DFT results

## disordered RuO$_{2}$ adlayer on Ru(0001) with surface OH coverage of 3.8 per nm² (model of native RuOx on Ru), reaction Ru(EtCp)2 → C14H17Ru* + H* (by C-H scission; Ru(EtCp)2 = bis(ethylcyclopentadienyl)ruthenium) at a full inhibitor layer of acetylacetone (enol) (bound by Hacac + OH* → C5H7O2* + H2O; 2.5 per nm²), less one molecule per cell,, at a gas pressure of 10 Pa, in a 1.57 nm² simulation cell
transition-state theory on optB88-vdW//r2SCAN+rVV10 results
remark: not checked against measurements; its electronic state is in doubt; one patch of a glass that a learned potential made; the product can fall back, so it assumes a further step that takes 1 s; with estimated vibrations
common logarithm of the net per-site reaction rate in s⁻¹ at 150 °C, competition from other reactions ignored: -12.5
common logarithm of the net per-site reaction rate in s⁻¹ at 250 °C, competition from other reactions ignored: -10.6
common logarithm of the net per-site reaction rate in s⁻¹ at 350 °C, competition from other reactions ignored: -11.1

## amorphous Si$_{3}$N$_{4}$ surface with 4.3 NH$_{2}$ nm⁻² and 4.3 NH nm⁻², reaction N-H* + Hf(NMe2)4 → N-Hf(NMe2)3* + HNMe2 (Hf(NMe2)4 = tetrakis(dimethylamido)hafnium) at a full inhibitor layer of phenol (bound by phenol → C6H5O* + H*; 1.7 per nm²), at a gas pressure of 10 Pa, in a 1.16 nm² simulation cell
transition-state theory on ωB97M-V//r2SCAN+rVV10 results
remark: not checked against measurements; its edge-sharing tetrahedra may be unusually reactive; one patch of a glass that a learned potential made; the slab has a lower form; with estimated vibrations
common logarithm of the net per-site reaction rate in s⁻¹ at 150 °C, competition from other reactions ignored: -1.4
common logarithm of the net per-site reaction rate in s⁻¹ at 250 °C, competition from other reactions ignored: -2.0
common logarithm of the net per-site reaction rate in s⁻¹ at 350 °C, competition from other reactions ignored: -2.5

## OH-covered m-HfO$_{2}$($\bar{1}$11) (terminal hydroxyls: 2.3 nm⁻², bridging hydroxyls: 2.3 nm⁻²), reaction O-H* + HfCl4 → O-HfCl3* + HCl at a full inhibitor layer of butanethiol (bound by BuSH + OH* → C4H9S* + H2O; 3.8 per nm²), at a gas pressure of 10 Pa, in a 1.31 nm² simulation cell
transition-state theory on ωB97M-V//r2SCAN+rVV10 results
remark: not checked against measurements; from a constrained structure, not a true saddle; other bonds change too; the true top may be higher; with estimated vibrations
common logarithm of the net per-site reaction rate in s⁻¹ at 150 °C, competition from other reactions ignored: -7.3
common logarithm of the net per-site reaction rate in s⁻¹ at 250 °C, competition from other reactions ignored: -6.1
common logarithm of the net per-site reaction rate in s⁻¹ at 350 °C, competition from other reactions ignored: -5.3

## clean (0001) surface of ruthenium, reaction Hf(NMe2)4 → C8H23HfN4* + H* (by C-H scission; Hf(NMe2)4 = tetrakis(dimethylamido)hafnium) at a full inhibitor layer of 1-hexene (bound by BuCHCH2 → C6H11* + ½ H2; 4.4 per nm²), at a gas pressure of 10 Pa, in a 1.57 nm² simulation cell
transition-state theory on r2SCAN+rVV10 results
remark: not checked against measurements; assumes that the H is carried off; the inhibitors move aside, over an unknown barrier; with estimated vibrations
common logarithm of the net per-site reaction rate in s⁻¹ at 150 °C, competition from other reactions ignored: -25.3
common logarithm of the net per-site reaction rate in s⁻¹ at 250 °C, competition from other reactions ignored: -21.8
common logarithm of the net per-site reaction rate in s⁻¹ at 350 °C, competition from other reactions ignored: -19.3